formula & system & method & remark & result \\
\hline
amorphous In-Ga-Zn oxide (In:Ga:Zn = 1:1:4) & Zn atom (bonded to 5 O at 1.96 to 2.44 Å), defect-free, quenched sample 2 & LAK on r2SCAN geometries & such values missed their lab check; a learned potential made the glass & ⁶⁷Zn quadrupolar coupling constant C_Q 25.9 MHz \\
non-crystalline InGaZnO$_{4}$ & Zn atom (bonded to 5 O; 3.58 Å from the defect) at interstitial H (charge +1; as a hydroxyl; nearest metals Zn at 2.5 Å, In at 2.6 Å, Ga at 3.0 Å, In at 3.0 Å and In at 3.2 Å) & LAK on r2SCAN geometries & such values missed their lab check; a learned potential made the glass; includes a lasting rearrangement of the glass & ⁶⁷Zn quadrupolar coupling constant C_Q 22.3 MHz \\
a-InGaZnO (In:Ga:Zn = 2:1:2) & Zn atom (neighbours O at 1.93, 1.96, 2.03 and 2.06 Å; nearest metal Zn at 2.97 Å; 2.26 Å from the defect) at an O vacancy (charge +2; the missing O was bonded to 1 In, 1 Ga and 1 Zn; nearest metals Zn at 2.3 Å, Ga at 2.7 Å, In at 3.0 Å, In at 3.1 Å and Ga at 3.4 Å) & DFT-r2SCAN & such values missed their lab check; a learned potential made the glass & ⁶⁷Zn quadrupolar coupling constant C_Q -20.6 MHz; EFG tensor asymmetry 0.47 \\
a-InGaZnO (In:Ga:Zn = 1:3:6) & Zn atom (bonded to 4 O; 3.62 Å from the defect) at an O vacancy holding one H (charge +1; as H on metal; the missing O was bonded to 2 Ga and 1 Zn; nearest metals Ga at 1.8 Å, Zn at 2.3 Å, Ga at 2.3 Å, Zn at 3.1 Å and Ga at 3.1 Å) & DFT-r2SCAN & such values missed their lab check; a learned potential made the glass; the sign means little, as η is near 1 & ⁶⁷Zn quadrupolar coupling constant C_Q 18.6 MHz; EFG tensor asymmetry 0.97 \\
amorphous In-Zn oxide (In:Zn = 1:5) & Zn atom (bonded to 4 O at 1.93 to 2.01 Å) (the higher in coupling of 2 such), defect-free, quenched sample 1 & HSE06 on r2SCAN geometries & such values missed their lab check; a learned potential made the glass & ⁶⁷Zn quadrupolar coupling constant C_Q 25.3 MHz \\
amorphous In-Ga-Zn oxide (In:Ga:Zn = 2:1:1) & Zn atom (bonded to 4 O at 1.94 to 2.05 Å), defect-free, quenched sample 3 & LAK on r2SCAN geometries & such values missed their lab check; a learned potential made the glass & ⁶⁷Zn quadrupolar coupling constant C_Q 22.5 MHz \\
a-InGaZnO (In:Ga:Zn = 5:1:3) & Zn atom (bonded to 4 O at 1.92 to 1.99 Å), defect-free, quenched sample 1 & DFT-r2SCAN & such values missed their lab check; a learned potential made the glass & ⁶⁷Zn quadrupolar coupling constant C_Q -18.7 MHz; EFG tensor asymmetry 0.57 \\
amorphous In-Zn-O with In:Zn = 1:1 & Zn atom (bonded to 4 O at 1.90 to 2.27 Å), defect-free, quenched sample 1 & HSE06 on r2SCAN geometries & such values missed their lab check; a learned potential made the glass & ⁶⁷Zn quadrupolar coupling constant C_Q 33.8 MHz \\
amorphous In-Zn-O with In:Zn = 1:3 & Zn atom (bonded to 4 O; 3.85 Å from the defect) at an O vacancy (charge +2; the missing O was bonded to 1 In and 3 Zn; nearest metals Zn at 2.0 Å, Zn at 2.3 Å, In at 2.6 Å, Zn at 2.7 Å and Zn at 3.3 Å) & HSE06 on r2SCAN geometries & such values missed their lab check; a learned potential made the glass; the sign means little, as η is near 1 & ⁶⁷Zn quadrupolar coupling constant C_Q 15.8 MHz \\
amorphous In-Zn oxide (In:Zn = 1:2) & Zn atom (bonded to 4 O; 2.50 Å from the defect) at interstitial H (charge +1; as a hydroxyl; nearest metals Zn at 2.5 Å, Zn at 2.5 Å, In at 2.7 Å, In at 2.9 Å and Zn at 3.1 Å) & HSE06 on r2SCAN geometries & such values missed their lab check; a learned potential made the glass; includes a lasting rearrangement of the glass & ⁶⁷Zn quadrupolar coupling constant C_Q -29.6 MHz \\
a-InGaZnO (In:Ga:Zn = 1:1:2) & Zn atom (bonded to 4 O; 3.50 Å from the defect) at an O vacancy (charge +2; the missing O was bonded to 3 In and 1 Zn; nearest metals In at 2.1 Å, In at 2.2 Å, Zn at 2.4 Å, In at 2.8 Å and Zn at 3.5 Å) & HSE06 on r2SCAN geometries & such values missed their lab check; a learned potential made the glass; includes a lasting rearrangement of the glass & ⁶⁷Zn quadrupolar coupling constant C_Q -29.3 MHz \\
amorphous In-Ga-Zn oxide (In:Ga:Zn = 1:2:1) & Zn atom (bonded to 4 O; to 5 O without the defect; 2.51 Å from the defect) at an O vacancy holding one H (charge -1; as H on metal; the missing O was bonded to 1 In, 2 Ga and 1 Zn; nearest metals Ga at 1.8 Å, In at 2.0 Å, In at 2.2 Å, Zn at 2.5 Å and In at 3.2 Å) & DFT-r2SCAN & such values missed their lab check; a learned potential made the glass; the structure isn't a minimum in HSE06; metals trap two of the electrons, and in HSE06 such forms are almost never as stable as charge +1 & ⁶⁷Zn quadrupolar coupling constant C_Q 20.8 MHz; EFG tensor asymmetry 0.46 \\
amorphous Ga-Zn-O with Ga:Zn = 2:1 & Zn atom (bonded to 3 O; 3.64 Å from the defect) at interstitial H (charge -1; as H on metal; nearest metals Ga at 1.7 Å, Ga at 1.8 Å, Ga at 3.2 Å, Ga at 3.3 Å and Ga at 3.6 Å) & DFT-r2SCAN & such values missed their lab check; a learned potential made the glass; usually not the lowest form at this charge; includes a lasting rearrangement of the glass & ⁶⁷Zn quadrupolar coupling constant C_Q 56.3 MHz; EFG tensor asymmetry 0.07 \\
amorphous In-Ga-Zn oxide (In:Ga:Zn = 5:1:6) & Zn atom (bonded to 3 O; to 4 O without the defect; 3.43 Å from the defect) at interstitial H (charge -1; as a hydroxyl; nearest metals Zn at 2.4 Å, Ga at 2.5 Å, Zn at 2.6 Å, In at 2.8 Å and In at 3.0 Å) & LAK on r2SCAN geometries & such values missed their lab check; a learned potential made the glass; it may ionize in a larger cell; metals trap two of the electrons, and in HSE06 such forms are almost never as stable as charge +1 & ⁶⁷Zn quadrupolar coupling constant C_Q 17.6 MHz \\
a-InGaZnO (In:Ga:Zn = 2:3:1) & Zn atom (bonded to 4 O; 3.35 Å from the defect) at an O vacancy holding one H (charge +1; as H on metal; the missing O was bonded to 1 In and 2 Ga; nearest metals Ga at 2.0 Å, In at 2.0 Å, Ga at 2.4 Å, Ga at 3.5 Å and Zn at 3.5 Å) & DFT-r2SCAN & such values missed their lab check; a learned potential made the glass & ⁶⁷Zn quadrupolar coupling constant C_Q -23.2 MHz; EFG tensor asymmetry 0.49 \\
amorphous In-Ga-Zn oxide (In:Ga:Zn = 2:1:3) & Zn atom (bonded to 5 O at 1.94 to 2.24 Å), defect-free, quenched sample 2 & HSE06 on r2SCAN geometries & such values missed their lab check; a learned potential made the glass; the sign means little, as η is near 1 & ⁶⁷Zn quadrupolar coupling constant C_Q 15.1 MHz \\